DFT results

OH on Se's site in free-standing monolayer WSe2 (2H) under 2% biaxial compression
functional: HSE06 hybrid DFT
remark: a lower bound, as the guest's own compounds aren't counted; not checked against measurements
formation energy for q = 0, W-rich, with μ_O set by O$_2$ gas and μ_H by H$_2$ gas: -1.08 eV
formation energy for q = 0, Se-rich, with μ_O set by O$_2$ gas and μ_H by H$_2$ gas: -0.13 eV

niobium on the nitrogen site in freestanding monolayer h-BN
functional: HSE06 hybrid DFT
remark: the same atoms are lower as another defect; depends on the cell's size; not checked against measurements
formation energy when neutral (from bcc Nb and N2 gas): 10.54 eV